rhombohedral CeSmN2 (R-3m, no. 166) by r2SCAN meta-GGA → dNN(Ce–N) 2.51 Å, dNN(Sm–N) 2.55 Å
orthorhombic Cu6AgAu5 (Cmmm, no. 65) by r2SCAN meta-GGA → dNN(Cu–Au) 2.68 Å, dNN(Cu–Ag) 2.69 Å
monoclinic La2CuAu2 (C2/m, no. 12) by r2SCAN meta-GGA → dNN(Cu–Au) 2.57 Å, dNN(La–Cu) 3.10 Å
MnAu3 (I4/mmm) by r2SCAN meta-GGA → shortest Au–Au distance 2.88 Å, dNN(Mn–Au) 2.88 Å
trigonal Ra2OBrF (P3m1, no. 156) by r2SCAN+rVV10 → dNN(Ra–O) 2.52 Å, dNN(Ra–F) 2.65 Å, dNN(Ra–Br) 3.47 Å
tetragonal FePt5Cu4 (P4/mmm, no. 123) by r2SCAN meta-GGA → dNN(Pt–Cu) 2.63 Å, dNN(Fe–Pt) 2.65 Å
trigonal CsCaUBr6 (P-31c, no. 163) by r2SCAN+U → dNN(Ca–Br) 2.90 Å, dNN(U–Br) 2.93 Å, dNN(Cs–Br) 3.65 Å
UPdSi (Pnma) by r2SCAN meta-GGA → dNN(Pd–Si) 2.54 Å, dNN(U–Pd) 2.99 Å
orthorhombic Ca2Pt5Ga4 (Fmmm, no. 69) by r2SCAN meta-GGA → dNN(Pt–Ga) 2.48 Å, dNN(Ca–Ga) 3.21 Å
Mg4Ni3Cu (P4/mmm) by r2SCAN meta-GGA → dNN(Mg–Ni) 2.62 Å, dNN(Mg–Cu) 2.65 Å
FrLiSe (P4/nmm) by r2SCAN+rVV10 → dNN(Li–Se) 2.68 Å, dNN(Fr–Se) 3.62 Å
orthorhombic neodymium orthoborate (Pnma, no. 62) by r2SCAN meta-GGA → dNN(B–O) 1.37 Å, dNN(Nd–O) 2.40 Å
monoclinic C5H5CuN6O (P2_1/c, no. 14) by r2SCAN+rVV10 → dNN(N–H) 1.01 Å, dNN(C–H) 1.08 Å, shortest N–N distance 1.17 Å, dNN(C–O) 1.24 Å, dNN(C–N) 1.33 Å, dNN(Cu–N) 1.93 Å
monoclinic Rb2Sn3Br8 (C2/m, no. 12) by r2SCAN+rVV10 → dNN(Sn–Br) 2.84 Å, dNN(Rb–Br) 3.38 Å
monoclinic neptunium(IV) selenite (P2_1/c, no. 14) by r2SCAN+U → dNN(Se–O) 1.68 Å, dNN(Np–O) 2.24 Å
cubic KAg3F4 (Pm-3n, no. 223) by r2SCAN meta-GGA → dNN(Ag–F) 2.29 Å, dNN(K–F) 2.81 Å
HgRh2S4 (Fd-3m) by r2SCAN meta-GGA → dNN(Rh–S) 2.38 Å, dNN(Hg–S) 2.54 Å
tetragonal LaIr2Si2N (I4/mmm, no. 139) by r2SCAN meta-GGA → dNN(Si–N) 1.72 Å, dNN(Ir–Si) 2.36 Å, dNN(La–N) 2.87 Å
orthorhombic Na3RhH6 (Pnma, no. 62) by r2SCAN meta-GGA → dNN(Rh–H) 1.64 Å, dNN(Na–H) 2.14 Å
tetragonal Cs5CuO2Se (P4/mmm, no. 123) by r2SCAN+rVV10 → dNN(Cu–O) 1.78 Å, dNN(Cs–O) 2.90 Å, dNN(Cs–Se) 3.81 Å
rhombohedral BaZn2(AsO4)2 (R-3, no. 148) by r2SCAN meta-GGA → dNN(As–O) 1.66 Å, dNN(Zn–O) 2.07 Å, dNN(Ba–O) 2.94 Å
tetragonal Hf5TiIn2 (I4/mmm, no. 139) by r2SCAN meta-GGA → shortest Hf–Hf distance 3.07 Å, dNN(Hf–Ti) 3.07 Å, shortest In–In distance 3.07 Å
Y2CuSb (Amm2) by r2SCAN meta-GGA → dNN(Cu–Sb) 2.73 Å, dNN(Y–Cu) 2.96 Å
cubic CaCeF6 (Fm-3m, no. 225) by r2SCAN meta-GGA → dNN(Ce–F) 2.17 Å, dNN(Ca–F) 2.25 Å
monoclinic Cu2Au6Ge (C2/m, no. 12) by r2SCAN meta-GGA → dNN(Au–Ge) 2.68 Å, dNN(Cu–Au) 2.72 Å
Cu5Au4Al (P-1) by r2SCAN meta-GGA → dNN(Au–Al) 2.60 Å, shortest Cu–Cu distance 2.62 Å, dNN(Cu–Au) 2.64 Å
tetragonal V2CoNi9 (P4/mmm, no. 123) by r2SCAN meta-GGA → dNN(V–Ni) 2.41 Å, shortest Ni–Ni distance 2.46 Å, dNN(Co–Ni) 2.49 Å
monoclinic Ag2Au4Sn3 (C2/m, no. 12) by r2SCAN meta-GGA → dNN(Au–Sn) 2.74 Å, dNN(Ag–Au) 2.86 Å
tetragonal Sr2Zn7Ga (P-4m2, no. 115) by r2SCAN meta-GGA → shortest Zn–Zn distance 2.56 Å, dNN(Zn–Ga) 2.58 Å, dNN(Sr–Zn) 3.31 Å
monoclinic Na2Sc2TeS6 (C2/m, no. 12) by r2SCAN meta-GGA → dNN(Sc–S) 2.59 Å, dNN(Te–S) 2.64 Å, dNN(Na–S) 2.88 Å
orthorhombic LiCeUSe4 (Imma, no. 74) by r2SCAN+rVV10 → dNN(Li–Se) 2.64 Å, dNN(U–Se) 2.82 Å, dNN(Ce–Se) 2.96 Å
BaSr2WN4 (Pbca) by r2SCAN meta-GGA → dNN(W–N) 1.87 Å, dNN(Sr–N) 2.53 Å, dNN(Ba–N) 2.73 Å